First-principles data

gas-phase dissociation LaCp2(SiH3)⁺ (rearranged) → LaCp(SiH3)⁺ (rearranged) + Cp / ωB97M-V//ωB97X-D3(BJ) (remark: not checked against measurements) / ΔE of dissociation at 0 K 2.54 eV
Sr/Sn co-substituted wurtzite GaN with cation-site fractions of 8.33% Sr and 8.33% Sn, fully relaxed, single Ga40Sr4Sn4N48 SQS / DFT-HSE06 (remark: not checked against measurements) / low-frequency dielectric constant for E ⊥ c, clamped cell 10.23 / low-frequency dielectric constant for E ∥ c, clamped cell 11.56
amorphous Si2N2O with 1.7 NH2, 3.4 OH and 3.4 NH per nm², etch step (*N)(*O)2Si(OH) + H2O(g) → (*N)(*O)Si(OH)2 + *OH (H2O breaking the Si-O back bond, with a neighbouring group of the surface as the proton's relay), at the Si that starts bonded to O at 1.62, O at 1.63, O at 1.63 and N at 1.71 Å, whose 1.63 Å bond breaks, 1.18 nm² cell / r²SCAN+rVV10 (remark: this method missed its lab check on barriers; a lower path may exist; its edge-sharing tetrahedra may be unusually reactive; one patch of a glass that a learned potential made; one site of one small amorphous model; the surface is metastable, as it has a lower form) / forward barrier from the adsorbed state 2.66 eV / transition-state energy relative to the separated reactants 1.69 eV / Ea,rev 1.67 eV
interstitial H near the interface of SiO2 on relaxed Si0.25Ge0.75(001), 5.7 Å into the amorphous SiO2 from interface 2, bonded to 1 O at charge +1, bonded to 1 Si at charge -1, Fermi level at the VBM of Si0.25Ge0.75, against H2 molecules / DFT-r2SCAN (remark: one site in one model; its depth differs with its charge; not checked against measurements) / formation energy, charge state -1 1.60 eV
isolated slab with 6 metal-atom layers built from bulk P21/c Hf0.5Zr0.5O2 in the (-111) orientation, Hf and Zr in alternate planes, with 2 H2O taken up on each face, doped with 2 Y for Hf and 1 O vacancy per 44 Å² cell, dopants in the second cation layer at the face with the higher vacuum level before doping / r²SCAN+rVV10 (remark: not checked against measurements) / dissolution energy of bixbyite Y2O3 with displaced host cations forming monoclinic HfO2 0.546 eV per Y
In dangling bond (backed by two As and one O) with added OH near the interface of Al2O3 on In-terminated InAs(001), interface 2: InAs(001)/Al2O3, lower InAs face, cation termination, 0.5 Å into InAs / DFT-r2SCAN (remark: one site in one model; shallow levels aren't counted; a lower structure may be missing; the passivant also bonds to other atoms) / defect charge q stable over the whole InAs bandgap 0.00 e
gaseous MoO2Cl, name: chlorodioxomolybdenum / binary-encounter-Bethe (BEB) theory on G0W0 levels//ωB97X-D3(BJ) (remark: not checked against measurements) / electron-impact total ionization cross section (TICS) at 10 eV 0.0149 Å² / electron-impact total ionization cross section (TICS) at 12 eV 0.128 Å² / electron-impact total ionization cross section (TICS) at 15 eV 1.08 Å² / electron-impact total ionization cross section (TICS) at 20 eV 3.49 Å² / electron-impact total ionization cross section (TICS) at 30 eV 6.75 Å² / electron-impact total ionization cross section (TICS) at 50 eV 9.64 Å²
corundum (alumina), point defect Sc(Al), q = +1, S = 1/2, approximately C1 symmetry / DD-PBE0 on HSE06 geometries / total spin population on the Al atoms -0.02 electrons / total spin population on the O atoms 1.02 electrons / total spin population on the Sc atoms 0.00 electrons
surface reaction CF3C(O)2CHC(CF3)O_ads → CHC(CF3)O_ads + CF3C(O)O_ads over Rh(100) / harmonic transition-state theory on RPBE//rev-vdW-DF2 / decadic logarithm of the forward rate coefficient in s⁻¹ at 200 °C 8.4 / decadic logarithm of the forward rate coefficient in s⁻¹ at 300 °C 9.3 / decadic logarithm of the forward rate coefficient in s⁻¹ at 400 °C 10.0 / log10 of the reverse rate coefficient in s⁻¹ per surface site at 300 °C, for unit coverages of the reacting species -5.9
amorphous In-Zn oxide (In:Zn = 1:2), In atom (bonded to 5 O; to 6 O without the defect; 2.65 Å from the defect) at an O vacancy holding one H (charge +1; as H on metal; the missing O was bonded to 3 In and 2 Zn; nearest metals Zn at 1.9 Å, In at 2.1 Å, In at 2.5 Å, In at 2.7 Å and Zn at 2.7 Å) / LAK on r²SCAN geometries (remark: such values missed their lab check, which had only other elements; a learned potential made the glass) / C_Q(¹¹⁵In) 289 MHz
diamond(111) with each topmost C atom bonded to one H atom, band of the antisymmetric Si-C stretch of CH3 bonded to Si (2 modes per cell) at the reacting site after the step C-H* + SiMe3(NMe2) → C-SiMe3* + HNMe2, cell covering 0.9 square nanometres / rev-vdW-DF2 (remark: not checked against measurements; the product may have lower forms) / IR intensity per cell with the field normal to the surface 0.0 km/mol
gas-phase reaction Fe(iPr-amd)3 + H2O → Fe(OH)(iPr-amd)2 + HiPr-amd, iPr-amd: N,N'-diisopropylacetamidinato / ωB97M-V//PBE0-D3(BJ) (remark: not checked against measurements; a ground state's spin is unsure) / Gibbs energy change on reaction at 298 K and 1 bar -7 kJ/mol / Gibbs energy change on reaction at 500 K and 1 bar -26 kJ/mol
Ru(0001), with a quarter layer of O in hcp hollows (2×2), C atom (bonded to 2 H, O and C; one of 3 alike) of intact adsorbed (3-aminopropyl)triethoxysilane, coverage 0.57 per nm² / r²SCAN ΔSCF on r²SCAN+rVV10 geometries (remark: its lab check passed, but had no case like this; the hole is probably overscreened in this small cell) / C 1s core-level binding energy (CLBE, Fermi-level reference, aligned to one measured peak) 287.24 eV
InGaZnO4 (amorphous, low density, 5.24 g/cm³), O atom (neighbours In at 2.11 Å (which has 4 O), In at 2.14 Å (4 O), In at 2.20 Å (5 O), In at 2.32 Å (6 O); 3.58 Å from the defect) at an O vacancy with one H 4.1 Å away (charge 0; as H on metal; the missing O was bonded to 2 In and 1 Zn; the metals nearest to the vacant site are In at 1.8 Å, In at 1.9 Å, Zn at 2.2 Å, Zn at 2.5 Å and In at 3.5 Å) / DFT-r2SCAN (remark: a learned potential made the glass; this form is never the stable one in HSE06) / s-projected atomic spin population (PAW sphere) 0.004 electrons / p-orbital spin population in the atom's PAW sphere 0.040 electrons
HfZrO4 (HZO) [Pc], point defect N(O), at an O site coordinated by 2 Hf and 2 Zr (mean distance 2.19 Å), magnetic moment 1 μB in charge state +6 and 0 μB in charge state +5 / DFT-r2SCAN (remark: it has rearranged away from the named sites; one charge is never the lowest (negative U); an unsure charge correction; one charge would lose its carrier to a band; a lower structure may be missing) / total mass-weighted distortion ΔQ (+6/+5) 2.79 amu^½ Å / maximum ionic displacement between the +6 and +5 charge states 0.14 angstrom
wurtzite gallium nitride [P6_3mc], S(N)–Cd(Ga) center, charge +1, spin 1/2, about C1 symmetry, nucleus: Ga with 4 N at 1.92 to 1.96 Å, 5.21 Å from the atom with the most spin / DFT-HSE06 (remark: the isotropic part lacks core polarization) / isotropic hf interaction constant a of ⁶⁹Ga -27.0 MHz / ⁶⁹Ga anisotropic hyperfine parameter b (A∥ = a + 2b) 2.90 MHz
Si–O bond scission in aqueous Si(OSiH3)3-OH, a molecular model of SiO2, by H2O with the aid of NH3, 1 M etchant, 3 more waters treated explicitly, associative channel / ωB97M-V/C-PCM//B3LYP-D4 (remark: this method missed its lab check) / complexation free energy at 25 °C (reactant complex minus separated reactants) 12.8 kJ/mol / ΔG_TS1 relative to the sum of the isolated reactants (Si–O bond making, T = 25 °C) 60.8 kJ/mol / G(first intermediate, adduct) − G(separated reactants) at 25 °C 49.6 kJ/mol / relative free energy at 25 °C of the adduct formed as the second intermediate, with the sum of the isolated reactants set to zero 38.4 kJ/mol / Gibbs free energy change at 25 °C from the isolated reactants to the third transition state (transfer of hydrogen) 62.8 kJ/mol / Gibbs free energy change at 25 °C on going from the separated reactants to transition state 4 (breaking of the Si-O bond) 58.4 kJ/mol
amorphous In2O3, In atom (bonded to 5 O and 1 H; to 6 O without the defect; 2.08 Å from the defect) at interstitial H (charge -1; as H on metal; nearest metals In at 1.9 Å, In at 2.1 Å, In at 2.9 Å, In at 3.3 Å and In at 3.4 Å) / LAK on r²SCAN geometries (remark: such values missed their lab check, which had only other elements; a learned potential made the glass; usually not the lowest form at this charge) / C_Q(¹¹⁵In) -276 MHz
substitutional fluorine impurity (F_O) in amorphous In-Ga-Zn-O of composition In:Ga:Zn = 3:2:1, O site originally coordinated by two Ga at 1.88 and 1.89 Å and two In at 2.25 and 2.29 Å / HISS (remark: a learned potential made the glass; not checked against measurements; one site in one model) / Fermi level, counted upwards from the conduction band minimum, at which the ion takes two electrons and parts into a neutral O vacancy and a distant ion (charge +1) 0.36 eV
reaction Ti(N(CH3)2)3(Cp)* → Ti(cyclo[CCHCHCHCH])(N(CH3)2)3* + H* on Si-terminated C54-TiSi2(111) precovered with 8.8 Cl per nm², 1.82 nm² of surface per periodic cell / optB88-vdW//rev-vdW-DF2 (remark: the same calculation in rev-vdW-DF2 missed its lab check on clean surfaces' barriers; the surface itself rearranges; the layer rearranges into a lower form than its reference; an adsorbed state may be short-lived; counts from the reactant's rearranged layer; the top may be too high, as its layer is in a higher form than the reactant's; may include a further rebuilding of the surface) / activation barrier relative to the adsorbed reactant 2.97 eV
m-hafnium oxide, Cu(i)–Ca(Hf) center, lowest formation energy configuration for each q / DFT-HSE06 (remark: not checked against measurements) / lowest of the three principal elastic dipole components, charge -1, Fermi level pinned to the VBM (positive = lattice dilation) 12.7 eV / intermediate principal value of the elastic dipole tensor (positive = expansive) for charge state -1, Fermi level at the VBM 18.9 eV / largest elastic dipole eigenvalue at charge -1, Fermi energy at the valence-band maximum (positive if the lattice expands) 21.0 eV
homogeneous gas-phase ligand metathesis Pt(CH3)2(CO)2 + SiH3N(CH3)2 → Pt(N(CH3)2)(CH3)(CO)2 + SiH3CH3 / PBE0-D3(BJ)//ωB97X-D3(BJ) (remark: not checked against measurements) / ΔrH(298 K) 49.7 kJ/mol
beta-silicon nitride, Si(N)–Hf(Si) center, charge 0, spin 1/2, on the N site with 3 Si at a mean 1.74 Å, about C1 symmetry, nucleus: Si with 3 N at 1.74 to 1.76 Å and 1 Si at 2.35 Å, 2.35 Å from the atom with the most spin / DFT-HSE06 / local spin population from Voronoi analysis 0.014 electrons / s-projected spin magnetization within the atom's PAW sphere -0.002 electrons / p-orbital spin population in the atom's PAW sphere -0.003 electrons / integrated d spin density inside the atomic PAW sphere 0.004 electrons
beta-gallium oxide, v(O)–Ca(Ga) center, charge +2, spin 1/2, on the Ga site with 4 O at a mean 1.84 Å and the O site with 3 Ga at a mean 1.91 Å, about C1 symmetry, nucleus: Ga with 6 O at 1.92 to 2.08 Å, 2.06 Å from the atom with the most spin / r²SCAN on HSE06 geometries / local spin population from Voronoi analysis -0.007 electrons
Mg-doped m-ZrO2 (space group P21/c), 3.12 cat.% Mg, with 1.56% compensating and 1.56% uncompensated vacancies on the O sites, fully relaxed, single Zr31MgO62 SQS / r²SCAN+rVV10 (remark: not checked against measurements) / one third of the trace of the static dielectric tensor at fixed strain 19.3 / one third of the trace of the optical dielectric tensor 4.97 / lowest principal clamped static permittivity ε^S 16.1 / intermediate principal value of the clamped static dielectric tensor 20.2 / highest principal component of the static clamped-strain permittivity 21.5
pristine Cu2O(111), C atom (bonded to O and 2 C; one of 2 alike) of intact adsorbed acetylacetone (enol), coverage = 0.81/nm2 / r²SCAN ΔSCF on r²SCAN+rVV10 geometries (remark: not checked against measurements; another termination may be more stable; the surface is metastable, as it has a lower form; includes a rearrangement of the slab; less sure, as electrons probably drifted into a level that the hole pulls down) / C 1s core-level shift (CLS) vs. C bonded to O and 2 C in gas-phase Hacac (C–O 1.25 Å, C–C 1.43–1.50 Å) -1.28 eV / final-state (screening) part of the C 1s shift (relative to C bonded to O and 2 C in gaseous Hacac, C-O 1.25 Å, C-C 1.43 to 1.50 Å) -2.77 eV
Ba-doped polar orthorhombic Hf0.75Zr0.25O2 (Pca2₁) with Ba on 6.25% of cation sites and charge-compensating vacancies on 3.12% of O sites, zero external stress, single Hf23Zr7Ba2O62 SQS cell, lowest-lying free (unconstrained) switching path found, 32-f.u. cell / DFT (LDA) (remark: not checked against measurements) / switching barrier Eb 22.2 meV per formula unit
initially bare Si(100), with buckled dimers (p(2×2)), after adsorbing 6.8 S per nm², 1.18 nm² cell / r²SCAN+rVV10 (remark: a rebuilt layer, which a real surface needn't reach) / mean Bader charge of added S bonded to 2 Si -1.29 e / average S–Si bond length of added S bonded to 2 Si 2.186 angstrom
a-MgAl2O4, one Ne atom, lowest-energy site in one cell, centered 2.46 Å from the nearest atom of the pristine glass, shortest contact Ne–Al 2.51 Å / rev-vdW-DF2 on r²SCAN+rVV10 geometries (remark: not checked against measurements; a learned potential made the glass) / incorporation energy relative to the isolated gas species (negative if bound) 0.59 eV
trimethylsilyl-passivated SiO2 (101) surface (α-cristobalite model) with 2.4 ≡Si-O-SiMe3 and 2.4 OH per nm², etch step (*O)Si(CH3)3 + HF(g) + HF(g) → (*O)SiF(CH3)2 + CH4(g) + HF(g) (HF replacing CH3, with a second HF as the proton's relay), simulation cell with a 1.63 nm² cross-section parallel to the surface / ωB97M-V//r²SCAN+rVV10 with a CCSD(T) cluster correction (remark: not checked against measurements; a better way to the gas may need less) / desorption energy of the two gaseous products together 0.46 eV
the reaction PtCl2(CO)2* → PtCl2(CO)* + CO* on Si-terminated PtSi(011) (axes b < a < c) precovered with 5.7 I per nm², 1.58 nm² cell / r²SCAN+rVV10//rev-vdW-DF2 (remark: the same calculation in rev-vdW-DF2 missed its lab check on clean surfaces' barriers; the surface itself rearranges; the layer rearranges into a higher form than its reference, and a lower one may exist; getting through the layer probably has a higher barrier; only an estimate, as no saddle converged; it binds differently on the clean surface; the clean surface's value is doubtful) / ΔEa,app (covered − clean), with gas-phase reference states 2.81 eV
Pd placed in a single Ti vacancy 1.3 Å below the γ-TiAl(110) surface with Al termination, indexed on the four-atom unit cell / rev-vdW-DF2 / vertical offset of Pd above the highest atoms of the clean substrate -1.15 angstrom / off-site displacement of Pd 0.17 angstrom / nearest-neighbor Pd–Al distance 2.64 angstrom / nearest-neighbor Pd–Ti distance 2.84 angstrom / q_Bader(Pd) -1.83 e / Δr_max (host atoms) 0.12 angstrom